crystal, space group, case, functional, remark, result
iridium, Fm-3m, "defect pair of copper and off-center oxygen, each replacing one iridium atom,, 108-site supercell, pair separation 3.34 Å, lattice-site separation 3.85 Å, 2 common host neighbors, O coordinated by 3 Ir", r2SCAN, -, nearest O–Ir separation 2.00 Å; off-center displacement of O 1.11 Å
a single Al adatom on Ta(100), -, -, r²SCAN+rVV10, -, adatom–surface-atom exchange energy 1.223 eV
low-density amorphous InGaZnO4 (4.75 g/cm³), -, "O atom (neighbours Ga at 1.82 Å (which has 4 O), Zn at 1.95 Å (4 O), In at 2.02 Å (6 O), In at 2.61 Å (6 O); 3.82 Å from the defect) at an O vacancy (charge +2; the missing O was bonded to 1 In, 1 Ga and 1 Zn; nearest metals Zn at 2.3 Å, In at 3.3 Å, Ga at 3.3 Å and In at 3.6 Å)", r²SCAN with half a core hole, such values missed their lab check; a learned potential made the glass, O K-edge absorption onset shift relative to the same atom without the defect 0.28 eV; change in oxygen K-edge X-ray absorption centroid energy from that of the same atom without the defect 0.05 eV
CCHCHCHCC adsorbed on Si-terminated tetragonal WSi2(112) precovered with 14.5 Si per nm², -, 1.24 nm² cell, rev-vdW-DF2, "the surface itself rearranges; the layer rearranges into a higher form than its reference, and a lower one may exist; the search may have missed a lower arrangement of the layer", "net adsorbate charge (Bader partitioning of the electron density) -3.49 e; work function change upon adsorption, ΔΦ -0.26 eV; highest harmonic vibrational frequency of the adsorbate 3068 cm⁻¹"
a-In–Ga–Zn–O with cation ratio In:Ga:Zn = 3:1:1, -, "In atom (bonded to 5 O; 3.31 Å from the defect) at interstitial H (charge -1; as H on metal; nearest metals In at 1.8 Å, In at 1.9 Å, In at 3.1 Å, In at 3.3 Å and Ga at 3.4 Å)", r2SCAN, "not checked against measurements; a learned potential made the glass; usually not the lowest form at this charge; without the cell's charged background, about 0.2 eV higher per unit of positive charge; with the core hole its sign may differ", "In 1s binding energy shift in the initial-state approximation, relative to the In mean in the pristine film -0.15 eV; initial-state In 1s core-level binding energy shift relative to the same atom in the defect-free structure -0.07 eV"
molybdenum phosphide, P-6m2, "one O atom captured by the Mo monovacancy, O coordinated by 2 Mo and 4 P", r2SCAN, "rough, from a coarse k-mesh", relaxation volume 1.7 Å³
interstitial C near the interface of Al2O3 on 4H-SiC(0001), -, "1.7 Å into the 4H-SiC from interface 2, the C face, (000-1), of 4H-SiC against Al2O3, bonded to 2 C at charge +2, bonded to 2 C + 1 Si at charge -2", HISS, one site in one model; a metastable level in HSE06; includes a wider rearrangement of the stack; the defect moves or rebonds away from this site; not converged with the cell's size; the same calculation in HSE06 missed its lab check, position of the +2/+1 charge transition level relative to the valence-band maximum of 4H-SiC 1.60 eV; position of the +1/0 charge transition level relative to the valence-band maximum of 4H-SiC 1.06 eV
gas-phase ligand exchange Cu(dmap)2 + BCl3 → Cu(dmap)Cl + BCl2OCH(CH2N(CH3)2)(CH3), -, dmap: 1-dimethylamino-2-propoxide, transition-state theory with Eckart tunneling on r²SCAN-D4//ωB97X-D3(BJ), "not checked against measurements; in ωB97M-V at 300 °C it's limited by collisions, so only an upper bound; overstated, as the saddle lies below the reactants", log₁₀ of the second-order rate constant (cm³ molecule⁻¹ s⁻¹) in the infinite-pressure limit at 100 °C -9.6; log₁₀ of the second-order rate constant (cm³ molecule⁻¹ s⁻¹) in the infinite-pressure limit at 200 °C -9.6; log₁₀ of the second-order rate constant (cm³ molecule⁻¹ s⁻¹) in the infinite-pressure limit at 300 °C -9.5; log₁₀ of the second-order rate constant (cm³ molecule⁻¹ s⁻¹) in the infinite-pressure limit at 400 °C -9.5
"F-adsorbed Rh(111) (θ = 5.4 F/nm², initially adsorbate-free surface)", -, "reaction 1/2 F2(g) → F(surface), cell area 0.75 nm²", RPBE//r²SCAN+rVV10, r2SCAN+rVV10 missed its lab check; r2SCAN+rVV10's magnetism here may be an artefact, mean differential reaction energy over the range from zero to this coverage -2.17 eV; average reaction energy from 4.0 per nm² to this coverage -2.01 eV
sapphire (alumina), -, "Ag_Al center, spin magnetic moments of 1 and 2 μB in charge states +1 and 0, respectively", DD-r²SCAN, -, "mass-weighted lattice relaxation ΔQ between the +1 and 0 charge states 1.36 amu^½ Å; max. atomic displacement, +1/0 0.11 Å"
a-In–Ga–Zn–O with cation ratio In:Ga:Zn = 2:1:2, -, "In atom (bonded to 5 O; 3.85 Å from the defect) (the higher in coupling of 2 such) at an O vacancy holding one H (charge +1; as H on metal; the missing O was bonded to 2 In and 1 Ga; nearest metals In at 2.0 Å, Ga at 2.0 Å, In at 2.1 Å, Ga at 3.2 Å and Zn at 3.6 Å)", HSE06 on r²SCAN geometries, "such values missed their lab check, which had only other elements; a learned potential made the glass; includes a lasting rearrangement of the glass", ¹¹⁵In nuclear quadrupole coupling constant (C_Q) -157 MHz
"Si(100)-(2×1):H, one H per surface dimer atom", -, "reaction Si-H* + CoCp(CO)2 → Si-Co(CO)2* + CpH (ligand exchange on a hydrogen-ended surface), surface supercell of 1.18 nm²", r²SCAN+rVV10, the saddle covers only part of the step, "ZPE(TS) − ZPE(adsorbed state) -0.06 eV; zero-point correction to ETS, with the separated reactants as the zero of energy -0.05 eV"